{"compound": "CaLa₂O₆Ti", "space_group": "R3", "method": "EV93", "remark": "doubtful", "hole effective mass (harmonic mean over directions) [m0]": 2.450}